Computed values

| Compound | Space group | Functional | Result |
|---|---|---|---|
| Mn2BaSbP | No. 63 | DFT-r2SCAN | density ρ 5.30 g/cm3; cohesive energy (E_coh) 3.75 eV atom⁻¹ |
| Sn3Co3MgLi | No. 164 | DFT-r2SCAN | largest local moment 1.44 μB; Js 0.00 T; abs(P(EF)) 0.00 %; E(lowest non-FM order) − E(FM) -8.9 meV per magnetic atom |
| Cu4Si3 | No. 166 | DFT-r2SCAN | atomic volume 14 Å^3/atom |
| AgIn(SeO4)2 | C2/m | DFT-HSE06 | theoretical lowest direct bandgap 3.00 eV |
| Al2AsP (103) | No. 122 | DFT-r2SCAN | surface energy σ 1.2 J m⁻² |
| Ag3LiSe2 | No. 164 | r²SCAN+D4 | density ρ 6.35 g/cm3; formation energy with respect to competing phases 87 meV atom⁻¹; DOS at EF 0.01 per eV per atom |
| FeZrSi | No. 129 | DFT-r2SCAN | bulk modulus B0 147 GPa |
| CoMn3Sb5 | No. 20 | r²SCAN+rVV10 | largest local moment 3.78 μB; Js 0.71 T; abs(P(EF)) 24 %; E(lowest non-FM order) − E(FM) 8 meV per magnetic atom |